With GGA-PBE, we obtain for Li$_{4}$BaNaSi$_{2}$ (Pmm2) (remark: doubtful) a density of states within about 0.4 eV of the Fermi level of 0.427 states/eV per atom.